Simulation summary

compound, symmetry, method, shear modulus [GPa], Young's modulus [GPa]
orthorhombic dithorium trisulfide (Th2S3), "Pnma, #62", r²SCAN+rVV10, 50, 128